DFT results

Sc2Si2O7 (C2/m, monoclinic), keeping the Lu2Si2O7 lattice by PBE → electron effective mass 2.23 m_e
La2ScAlO6 (Fm-3m) by PBEsol → formation energy -3.47 eV/atom